Calculated properties

baddeleyite-type HfO2, Mn_Hf defect, charge -2, spin 5/2, about C1 symmetry, nucleus: Mn with 7 O at 2.09 to 2.44 Å, part of the defect and with the most spin by r2SCAN on HSE06 geometries (remark: not checked against measurements) → quadrupole coupling eQVzz/h of ⁵⁵Mn 17.2 MHz
bixbyite In2O3, Mn_In defect, charge 0, spin 2, on the In site with 6 O at a mean 2.19 Å, about C2 symmetry, nucleus: Mn with 6 O at 1.93 to 2.30 Å, part of the defect and with the most spin by r2SCAN on HSE06 geometries (remark: not checked against measurements) → quadrupole coupling eQVzz/h of ⁵⁵Mn 16.8 MHz
beta-N4Si3, Mn_Si defect, charge 0, spin 3/2, about Cs symmetry, nucleus: Mn with 4 N at 1.80 to 1.85 Å, part of the defect and with the most spin by HSE06 (remark: not checked against measurements) → quadrupole coupling eQVzz/h of ⁵⁵Mn -85.4 MHz, field-gradient asymmetry η 0.72